Computed values

Formula  Symmetry  System  Method  Remark  Result
CdO  -  (001) slab, about 12 Å thick, with Cu for the outermost Cd  PBEsol  -  DOS near EF (about ±0.2 eV) 0.701 states/eV per atom
cubic Co4AlGa3  Im-3m  -  PET-OMat-S (machine-learned potential)  -  heat of formation -0.4 eV per atom
orthorhombic Sr5CaSnGeO2  Amm2  -  SevenNet-0 (machine-learned potential)  -  heat of formation -1.5 eV per atom
rhombohedral CdCl2  R-3m  2D form, 1 layer  rev-vdW-DF2  -  cleavage energy 0.2 J m⁻²
monoclinic TaVSb2O10  Cm  -  r²SCAN  doubtful: it includes the strain energy of another functional's geometry  heat of formation -2.1 eV per atom
L10 NiPd  -  -  MEAM (force field)  -  stiffness matrix element C44 92.09 GPa; ν (Hill average) 0.343; isotropic aggregate VP 5.140 km s⁻¹; polycrystalline shear wave velocity 2.515 km s⁻¹; elastic-constant Debye temperature TD 356.6 K
tetragonal Sc3InN4(110)  P4/mmm  4.6 Å film  LDA  -  ionization potential 4.0 eV
monoclinic Ga2Al2AsSb3  Pm  aluminum-site lead (next to 1 As and 3 Sb), 25% Pb  PBE+D3(BJ)  -  theoretical gap between the highest occupied and lowest unoccupied levels 0.000 eV